Calculated properties

Task: estimate the optB88-vdW//rev-vdW-DF2 result for the reaction SiOH* → OH* + Si* on Si-terminated hexagonal MoSi2(10-11) (remark: the same calculation in rev-vdW-DF2 missed its lab check).
Answer: activation barrier from the adsorbed reactant 0.86 eV

Q: What does optB88-vdW//rev-vdW-DF2 give for the reaction Ta(NH3)Br5* → Ta(HBr)(NH2)Br4* on N-terminated ε-TaN(10-11) (remark: the same calculation in rev-vdW-DF2 missed its lab check; the path may rise further; only an estimate, as no saddle converged; the top lies below the separated reactants or products)?
A: The activation barrier from the adsorbed reactant is 0.21 eV.

Q: What does RPBE//rev-vdW-DF2 give for the reaction Zn(N(CH3)2)(C2H5)* → Zn(N(CH3)2)* + C2H5* on Mo(110)?
A: The activation barrier from the adsorbed reactant is 0.67 eV and the energy of the transition state relative to the gas-phase reactant is -0.70 eV.

Q: What does optB88-vdW//rev-vdW-DF2 give for Ti(NH2)Br3* → Ti(HBr)(NH)Br2* on N/Ti-terminated TiN(100) (remark: the same calculation in rev-vdW-DF2 missed its lab check)?
A: The activation barrier from the adsorbed reactant is 2.89 eV.

Q: What does optB88-vdW//rev-vdW-DF2 give for *CH3CHCH → *CH3CCH + *H on TaSi2(10-12) (Si-terminated) (remark: the same calculation in rev-vdW-DF2 missed its lab check)?
A: The activation barrier from the adsorbed reactant is 0.72 eV.

Task: estimate the optB88-vdW//rev-vdW-DF2 result for the reaction MoCpN* → Mo(Cp)* + N* on Mo/N-terminated β-Mo2N(001) (remark: the same calculation in rev-vdW-DF2 missed its lab check).
Answer: activation barrier from the adsorbed reactant 0.53 eV

Task: estimate the RPBE//rev-vdW-DF2 result for the reaction Ni(CH3CH(CH3)NCHCHNC(CH3)CH3)(iPr-dad)* → Ni(iPr-dad)* + CH3CH(CH3)NCHCHNC(CH3)CH3* on Al/Ni-terminated NiAl(110) (iPr-dad: 1,4-diisopropyl-1,4-diazabutadiene) (remark: the barrier may be far too high, as the path may not begin at the reactant's lowest pose).
Answer: activation barrier from the adsorbed reactant 0.95 eV

Task: estimate the optB88-vdW//rev-vdW-DF2 result for the reaction Ru(tmm)(CO)3* → Ru(tmm)(CO)2* + CO* on Ru(0001) precovered with 1.9 tmm per nm² (1.59 nm² cell, tmm: trimethylenemethane) (remark: the same calculation in rev-vdW-DF2 missed its lab check on clean surfaces' barriers).
Answer: activation barrier from the adsorbed reactant 0.09 eV and energy of the transition state relative to the gas-phase reactant -2.94 eV